Ge substituting for P in Zn2PN3 [Cmc21] (1 in 6) was studied in DFT-r2SCAN (remark: doubtful: the moment doesn't fit the electron count, so bands are partly filled on this k-mesh), where its total magnetic moment per cell equals 0.528 Bohr magnetons and its maximum local spin moment equals 0.062 Bohr magnetons.
A vanadium dopant on a Zn site in sanmartinite (ZnWO4) (1/4 substitution) was studied in DFT-r2SCAN, where its total magnetic moment per cell equals 3 Bohr magnetons and its maximum local spin moment equals 2.356 Bohr magnetons.
Within DFT-HSE06, a Se dopant on an O site in VO2(R) (6.25% Se doping) is found to have a total magnetic moment per cell of 6 Bohr magnetons and a maximum local spin moment of 1.183 Bohr magnetons.
A Cl dopant on a Te site in Mo2Se3Te [P-6m2] (1/6 substitution) was studied in BEEF-vdW (remark: doubtful), where its total magnetic moment per cell equals 0.210 Bohr magnetons and its maximum local spin moment equals 0.052 Bohr magnetons.
A Pb dopant on an Al site in Y2InAlN4 [Pm] (1/4 substitution) was studied in DFT-PBEsol, where its total magnetic moment per cell equals 0.926 Bohr magnetons and its maximum local spin moment equals 0.188 Bohr magnetons.
Zn substituting for Bi in SrBi2O6 [P-31m] (1 in 6) was studied in DFT-r2SCAN, where its total magnetic moment per cell equals 3 Bohr magnetons and its maximum local spin moment equals 0.379 Bohr magnetons.
Se substituting for Cl in K2SCl6 [Fm-3m] (1 in 24) was studied in SCAN+rVV10, where its total magnetic moment per cell equals 1 Bohr magnetons and its maximum local spin moment equals 0.477 Bohr magnetons.
Within vdW-DF-cx, Sb substituting for Te (site 1 of 3) in MgCdSTe [P3m1] (1 in 12) (remark: doubtful: the moment doesn't fit the electron count, so bands are partly filled on this k-mesh) is found to have a total magnetic moment per cell of 0.556 Bohr magnetons and a maximum local spin moment of 0.118 Bohr magnetons.
A Cr dopant on a Se site (site 2 of 2) in gamma-InSe (1/14 substitution) was studied in rVV10, where its total magnetic moment per cell equals 4 Bohr magnetons and its maximum local spin moment equals 3.869 Bohr magnetons.
Within DFT (LDA), a neutral Ge vacancy in CuCrGeS4 [C2/m] (cell size N_atoms = 28) (remark: doubtful) is found to have a total magnetic moment per cell of 0.316 Bohr magnetons and a maximum local spin moment of 2.376 Bohr magnetons.
Within DFT-r2SCAN, a S dopant on a N site in CsCdN3O6 [R3] (8.33% S doping) is found to have a total magnetic moment per cell of 1 Bohr magnetons and a maximum local spin moment of 0.172 Bohr magnetons.
Within rVV10, a neutral Cr-on-Fe antisite in CrRuFeGe [R3m] (32-atom cell) (remark: doubtful: the moment doesn't fit the electron count, so bands are partly filled on this k-mesh) is found to have a total magnetic moment per cell of 0.896 Bohr magnetons and a maximum local spin moment of 1.892 Bohr magnetons.
A substitutional Ge dopant in gamma-Fe (1/27 substitution) was studied in r2SCAN+rVV10 (remark: doubtful), where its total magnetic moment per cell equals 71.69 Bohr magnetons.
Within r2SCAN+rVV10, an Al dopant on a Sn site in tetragonal SnTiO3 (10% Al doping) (remark: doubtful) is found to have a total magnetic moment per cell of 0.141 Bohr magnetons and a maximum local spin moment of 0.020 Bohr magnetons.
Within r2SCAN+D3(BJ), a Ga dopant on a Hg site in Mg2CdHgTe4 [P3m1] (1/4 substitution) (remark: doubtful: the moment doesn't fit the electron count, so bands are partly filled on this k-mesh) is found to have a total magnetic moment per cell of 0.556 Bohr magnetons and a maximum local spin moment of 0.120 Bohr magnetons.
A neutral N vacancy (next to 3 In, 2 Sc and 1 Y) in YScIn2N4 [P2/m] (cell size N_atoms = 32) was studied in r2SCAN+D3(BJ) (remark: doubtful), where its total magnetic moment per cell equals 0.334 Bohr magnetons and its maximum local spin moment equals 0.034 Bohr magnetons.
Within LAK, a neutral Li-on-W antisite in FrLiWO4 [I-4] (cell size N_atoms = 28) (remark: doubtful: the cell's symmetry or starting geometry may have kept it from a lower structure) is found to have a total magnetic moment per cell of 5 Bohr magnetons and a maximum local spin moment of 1.071 Bohr magnetons.
Within DFT-PBEsol, a Cd dopant on an In site (12-fold site) in DyCoIn5 [P4/mmm] (1/20 substitution) (remark: doubtful) is found to have a total magnetic moment per cell of 18.37 Bohr magnetons.
Within DFT-PBEsol, an Er dopant on a Nb site in palmierite-type Ba3Nb2O8 (1/4 substitution) is found to have a total magnetic moment per cell of 5 Bohr magnetons and a maximum local spin moment of 3.110 Bohr magnetons.
Within DFT-HSE06, an O dopant on a F site in RaMoF6 [R-3m] (1/18 substitution) is found to have a total magnetic moment per cell of 5 Bohr magnetons and a maximum local spin moment of 1.259 Bohr magnetons.
Within DFT-PBEsol, a Cl dopant on a F site (site 3 of 3) in SrCrF5 [C2/c] (1/20 substitution) is found to have a total magnetic moment per cell of 12 Bohr magnetons and a maximum local spin moment of 2.467 Bohr magnetons.
Rh substituting for Mo in scheelite-type SrMoO4 [I41/a] (25% Rh) was studied in DFT-r2SCAN, where its total magnetic moment per cell equals 1 Bohr magnetons and its maximum local spin moment equals 0.382 Bohr magnetons.
Within WC, a neutral H vacancy in kieserite-type H2NiSeO5 (cell size N_atoms = 36) is found to have a total magnetic moment per cell of 7 Bohr magnetons and a maximum local spin moment of 1.600 Bohr magnetons.
A Pb dopant on a Ga site in InMn2GaO6 [R3] (1/4 substitution) was studied in DFT-r2SCAN, where its total magnetic moment per cell equals 31 Bohr magnetons and its maximum local spin moment equals 3.804 Bohr magnetons.